{"compound": "KB5O7(OH)2", "space_group": "#14", "method": "DFT-r2SCAN", "n-type DOS effective mass [mₑ]": 0.59, "NC (300 K) [cm⁻³]": 1.1e+19, "energy difference between the first and second conduction bands [eV]": 0.86, "hole eff. mass [mₑ]": 7.6, "density of states effective mass of holes [mₑ]": 7.2, "Nv at 300 K [cm⁻³]": 4.8e+20}
{"compound": "Nb2Ir2Au", "space_group": "P4/mbm", "method": "DFT-r2SCAN", "formation energy per atom [eV per atom]": -0.44}
{"compound": "CsV4Se8O24Cl", "space_group": "#79", "method": "r²SCAN+U", "n-type DOS effective mass [mₑ]": 4.6, "NC (300 K) [cm⁻³]": 2.5e+20, "splitting between the lowest CB and the next like-spin CB [eV]": 0.00, "spin splitting between the conduction band edges [eV]": 0.59, "hole eff. mass [mₑ]": 26, "density of states effective mass of holes [mₑ]": 7.2}
{"compound": "Sr3Au2Zn2P4", "space_group": "P-3m1", "method": "DFT-r2SCAN", "density of states at the Fermi energy [per eV per atom]": 0.053}
{"compound": "sodium cerium bromide Na2Ce2Br7", "space_group": "#44", "method": "r²SCAN+U", "distance between the nearest sodium and bromine atoms [Å]": 2.95, "distance between the nearest cerium and bromine atoms [Å]": 3.01}
{"compound": "barium strontium rhenium oxide Ba2SrRe2O9", "space_group": "#166", "method": "DFT-r2SCAN", "volume [Å^3/atom]": 13.6}
{"compound": "C13H14N2O5S", "space_group": "#2", "method": "r²SCAN + SOC", "spin splitting ΔEVB [meV]": 0.00, "valence-band spin-splitting coefficient α [eV Å]": 0.00, "CB spin splitting [meV]": 0.00, "linear spin-splitting coefficient of the conduction band [eV Å]": 0.00}
{"compound": "NdMoO4Cl", "space_group": "#55", "method": "DFT-r2SCAN", "number of electrons in occupied 5d states per Nd atom": 1.1, "normalized first moment of the occupied Nd 5d projected density of states about the VBM [eV]": -3.28, "number of electrons in occupied 4d states per Mo atom": 3.4, "normalized first moment of the occupied Mo 4d projected density of states about the VBM [eV]": -4.72, "number of electrons in occupied 2p states per O atom": 4.7, "normalized first moment of the occupied O 2p projected density of states about the VBM [eV]": -3.03}
{"compound": "HfTiCu3 intermetallic", "space_group": "#129", "method": "DFT-r2SCAN", "imaginary part of the interband dielectric function at 0.5 eV": 38, "imaginary part of the interband dielectric function at 0.75 eV": 28, "imaginary part of the interband dielectric function at 1 eV": 37, "imaginary part of the interband dielectric function at 1.25 eV": 29, "imaginary part of the interband dielectric function at 1.5 eV": 26, "imaginary part of the interband dielectric function at 2 eV": 25}
{"compound": "WCrRh6 intermetallic", "space_group": "#123", "method": "DFT-r2SCAN", "formation energy per atom [eV per atom]": -0.21}
{"compound": "Ca2Rh3Ir intermetallic", "space_group": "#166", "method": "DFT-r2SCAN", "theoretical energy gap [eV]": 0.00}
{"compound": "thallium zinc tin sulfide Tl2ZnSnS4", "space_group": "#121", "method": "r²SCAN+rVV10 shifted to the HSE06 gap", "theoretical absorption edge offset above Eg [eV]": 1.39, "direct optical absorption onset E_onset at 10 μm⁻¹ [eV]": 2.92, "coefficient of direct absorption for 589 nm light [per μm]": 0.11, "ideal solar cell efficiency η (thickness L = 0.5 μm, direct absorption) [%]": 5.8}
{"compound": "ScPt2ZnGa2 intermetallic", "space_group": "#164", "method": "DFT-r2SCAN", "incompressibility [GPa]": 134}
{"compound": "HfRuIrZn intermetallic", "space_group": "#216", "method": "DFT-r2SCAN", "volume [Å^3/atom]": 15.3}
{"compound": "Cs3Sc2HfTe6", "space_group": "C2/m", "method": "r²SCAN+rVV10", "theoretical electronic band gap Eg with SOC included [eV]": 0.00}
{"compound": "TaNb5W4", "space_group": "P4/mmm", "method": "DFT-r2SCAN", "absorption cross section per unit volume of a small sphere in water from 400 to 700 nm [μm²/μm³]": 12, "absorption cross section per unit volume of a small sphere in water from 700 to 1350 nm [μm²/μm³]": 4.6}
{"compound": "calcium palladium copper germanide Ca2Pd3CuGe4", "space_group": "#115", "method": "DFT-r2SCAN", "density of states at the Fermi energy [per eV per atom]": 0.44}
{"compound": "CaY2Rh9 intermetallic", "space_group": "#166", "method": "DFT-r2SCAN", "average QTAIM charge of Ca [e]": 1.41, "average QTAIM charge of Y [e]": 1.71, "average QTAIM charge of Rh [e]": -0.54}
{"compound": "Mg2RuZn3", "space_group": "R-3m", "method": "DFT-r2SCAN", "average imaginary part of the interband relative permittivity (800–2500 nm)": 26}
{"compound": "rubidium potassium yttrium bromide Rb2KYBr6", "space_group": "#14", "method": "DFT-HSE06", "theoretical minimum direct band gap [eV]": 5.86, "theoretical electronic band gap Eg with SOC included [eV]": 5.68, "theoretical direct gap Eg,dir with spin-orbit coupling included [eV]": 5.68}
{"compound": "CsRb2CuCl5", "space_group": "I422", "method": "r²SCAN+U+rVV10", "formation energy per atom [eV per atom]": -1.77}
{"compound": "lithium titanium fluoride Li4TiF7", "space_group": "#44", "method": "r²SCAN+U", "electric field gradient (EFG) Vzz at titanium nuclei [×10²¹ V/m²]": 9.37, "ηQ(Ti)": 0.15, "absolute value of the nuclear quadrupole coupling constant of titanium [MHz]": 56.0, "position of the highest-frequency peak in the titanium NQR spectrum [MHz]": 12.0}
{"compound": "lanthanum tin sulfide La3SnS2", "space_group": "#71", "method": "r²SCAN+rVV10", "reflectivity at 450 nm [%]": 33, "reflectivity at 550 nm [%]": 34, "reflectivity at 633 nm [%]": 34, "reflectivity at 650 nm [%]": 34}
{"compound": "orthorhombic iron disilicide", "method": "DFT-r2SCAN", "b-axis electron effective mass [mₑ]": 2.6, "electron effective mass along c [mₑ]": 3.6, "a-axis electron effective mass [mₑ]": 6.8}